Within DD-r²SCAN + one-dimensional multiphonon theory with HSE06 coupling, Ba on Hf's site next to F on O's site in monoclinic HfO2 [P21/c] (on the O site with 3 Hf neighbours at a mean 2.08 Å, net spin 1 μB at charge +2 and 0 μB at charge +1) (remark: the host also self-traps holes; from an extrapolated curve; such values missed their lab check badly, and real capture can be far faster) is found to have a direct multiphonon capture cross-section at 300 K (hole capture at charge +1) of 1.5e-16 cm².

Te at the O position (Te_O) in sapphire (aluminum oxide) (net spin moment: 1 μB for charge -1, 0 μB for charge -2) was studied in HSE06 + one-dimensional multiphonon theory (remark: one charge is never the lowest (negative U); such values missed their lab check badly, and real capture can be far faster), where its direct multiphonon capture cross-section at 300 K (electron capture at charge -1) equals 1.5e-18 cm², its direct multiphonon capture cross-section at 150 K (electron capture at charge -1) equals 8.3e-20 cm², its direct multiphonon capture cross-section at 450 K (electron capture at charge -1) equals 1.1e-17 cm², its direct multiphonon capture coefficient at 300 K (electron capture at charge -1) equals 2.9e-11 cm³/s and its activation energy of the capture cross-section near 300 K (electron capture at charge -1) equals 0.13 eV.

Mg on Si's site next to interstitial H in 4H-SiC [P63mc] (on the quasi-cubic site of Si, net spin 2 μB at charge +1 and 1 μB at charge 0, in a metastable form at charge +1) was studied in HISS + one-dimensional multiphonon theory with HSE06 coupling (remark: the carrier moves to other atoms on the way, and a lower barrier may exist; near or past the s-wave limit, so it only shows fast capture; such values missed their lab check badly, and real capture can be far faster), where its direct multiphonon capture cross-section at 300 K (hole capture at charge 0) equals 4.2e-14 cm².